At the TASK level, oxygen vacancy (V_O) close to the interface between amorphous La2O3 and amorphous HfO2 (5.4 Å into the amorphous HfO2 from interface 1, at a site bonded to 3 Hf) (remark: one site in one model; a metastable level in HSE06; the carrier is trapped on other atoms nearby; the same calculation in HSE06 missed its lab check) shows a thermodynamic transition level ε(-1/-2) relative to the valence band maximum of amorphous La2O3 of 3.74 eV.

At the HISS level, defect complex of an oxygen vacancy and an added sulfur atom near the a-La2O3/a-SiO2 heterointerface (1.8 Å into the amorphous La2O3 from interface 1) (remark: one site in one model; a metastable level in HSE06; the passivant doesn't stay bonded at the defect; the defect moves or rebonds away from this site; includes a wider rearrangement of the stack; an unsure charge correction; its depth differs with its charge; the same calculation in HSE06 missed its lab check) shows a thermodynamic transition level ε(+6/+5) relative to the valence band maximum of amorphous La2O3 of 4.04 eV.